a collision-limit estimate on CCSD(T)//PBE0-D3(BJ) predicts that the gas-phase reaction BiPh3 → BiPh2 + Ph (remark: not checked against measurements) has an upper-bound log10 k(p→∞) at 200 °C, with k in s⁻¹ of -8.7, an upper-bound log10 k(p→∞) at 300 °C, with k in s⁻¹ of -3.6 and an upper-bound log10 k(p→∞) at 400 °C, with k in s⁻¹ of 0.0. a collision-limit estimate on PBE0-D3(BJ) predicts that the gas-phase reaction W(OiPr)6 → W(OiPr)5 + OiPr (remark: not checked against measurements) has an upper-bound log10 k(p→∞) at 200 °C, with k in s⁻¹ of -11.9, an upper-bound log10 k(p→∞) at 300 °C, with k in s⁻¹ of -6.0 and an upper-bound log10 k(p→∞) at 400 °C, with k in s⁻¹ of -1.8. a collision-limit estimate on r²SCAN-D4//PBE0-D3(BJ) predicts that the gas-phase reaction Si(SiH3)(OMe)3 → Si(OMe)3 + SiH3 (remark: not checked against measurements) has an upper-bound log10 k(p→∞) at 200 °C, with k in s⁻¹ of -15.7, an upper-bound log10 k(p→∞) at 300 °C, with k in s⁻¹ of -9.8 and an upper-bound log10 k(p→∞) at 400 °C, with k in s⁻¹ of -5.7. a collision-limit estimate on CCSD(T)//PBE0-D3(BJ) gives the gas-phase reaction ZrF4(NH2Me) → ZrF4 + MeNH2 (remark: not checked against measurements) an upper-bound log10 k(p→∞) at 200 °C, with k in s⁻¹ of 5.5, an upper-bound log10 k(p→∞) at 300 °C, with k in s⁻¹ of 7.6 and an upper-bound log10 k(p→∞) at 400 °C, with k in s⁻¹ of 9.1.